First-principles data

With PBEsol, we obtain for PbSnO2S (space group No. 123) a volumetric mass density of 7.659 g cm⁻³, an average nearest-neighbor distance of 2.311 Å, a lattice parameter a of 4.089 Å, a unit cell dimension c of 5.057 Å and a mean Pb-site bond distance (CN = 12) of 3.131 Å. With PBEsol, we obtain for RuNbO4 (space group No. 65) a volumetric mass density of 6.469 g cm⁻³, an average nearest-neighbor distance of 1.997 Å, a lattice parameter a of 6.495 Å, a b lattice parameter of 6.596 Å, a unit cell dimension c of 3.092 Å and a mean Ru-site bond distance (CN = 6) of 1.996 Å. With r²SCAN, we obtain for Ru3Pb2Se2 (space group No. 166) a volumetric mass density of 10.52 g cm⁻³, an average nearest-neighbor distance of 2.565 Å, a lattice parameter a of 5.752 Å, a unit cell dimension c of 14.48 Å and a mean Ru-site bond distance (CN = 2) of 2.431 Å. With PBE, we obtain for zinc-blende gallium bismuthide a volumetric mass density of 6.913 g cm⁻³, an average nearest-neighbor distance of 2.791 Å, a lattice parameter a of 6.445 Å and a mean Bi-site bond distance (CN = 4) of 2.791 Å. With PBEsol, we obtain for cubic Ag2O (space group Pn-3m) a volumetric mass density of 7.380 g cm⁻³, an average nearest-neighbor distance of 2.038 Å, a lattice parameter a of 4.707 Å and a mean Ag-site bond distance (CN = 2) of 2.038 Å. Experimentally, it has a density of 7200 kg/m³ and a = 4.74 Å (C3 (cuprite type), diffraction). Calculations on Zr2S3Se (space group No. 156) with PBE+D3(BJ) yield a volumetric mass density of 4.410 g cm⁻³, an average nearest-neighbor distance of 2.577 Å, a lattice parameter a of 3.660 Å, a unit cell dimension c of 11.61 Å and a mean Zr-site bond distance (CN = 6) of 2.589 Å. With PBEsol, we obtain for NiAs-type PtPb a volumetric mass density of 15.22 g cm⁻³, an average nearest-neighbor distance of 2.786 Å, a lattice parameter a of 4.304 Å, a unit cell dimension c of 5.470 Å and a mean Pb-site bond distance (CN = 6) of 2.837 Å. Measurements on it find a = 4.258, c = 5.467 Å (anti-NiAs type, 298 K). With PBE, we obtain for Sr2ZrTiO6 (space group P4mm) a volumetric mass density of 5.016 g cm⁻³, an average nearest-neighbor distance of 2.094 Å, a lattice parameter a of 5.696 Å, a unit cell dimension c of 4.187 Å and a mean Sr-site bond distance (CN = 12) of 2.896 Å.